Simulation summary

| compound | space group | system | theory | remark | result |
|---|---|---|---|---|---|
| Hg4SSe2Te | P3m1 | - | Stillinger-Weber (force field) | - | volume per atom 28.6 Å³ per atom |
| HfZr2TiO8 | P-42m | biaxially strained by +1.5% in the (001) plane | PBE | - | calculated band gap 3.26 eV |
| Li5AgO2S | P4/mmm | - | r²SCAN | doubtful: it includes the strain energy of another functional's geometry | heat of formation -1.54 eV atom⁻¹ |
| Pt2In3Ga | P-4m2 | - | MACE-MPA-0 (machine-learned potential) | - | Hill shear modulus 22.12 GPa; Young's modulus (Voigt–Reuss–Hill average) 61.01 GPa; elastic tensor component C11 118.3 GPa; elastic tensor component C12 63.62 GPa; elastic tensor component C13 71.02 GPa; elastic tensor component C33 109.5 GPa |
| NiMo | P4/mmm | - | PBE | - | product of resistivity and electron mean free path, averaged over directions 5.541 10⁻¹⁶ Ω m²; in-plane ρλ product 4.879 10⁻¹⁶ Ω m²; c-axis resistivity scaling figure of merit (ρ0λ) 7.605 10⁻¹⁶ Ω m²; VRH Poisson's ratio 0.330; aggregate compressional wave velocity VP 6.053 km/s; vt (polycrystal) 3.049 km/s |
| Ti3Mo4 | C2/m | - | PET-OMAD-S (machine-learned potential) | - | heat of formation -0.14 eV atom⁻¹ |
| Hf2ZrTiO8 | P-42m | -3% [110] uniaxial strain | PBEsol | - | volume per atom 10.6 Å³ per atom |
| SrZrO3 | R3m | - | PBEsol | - | average high-frequency dielectric constant 4.585; n∞ (orientational average) 2.141; Δn (ne − no) -0.011 |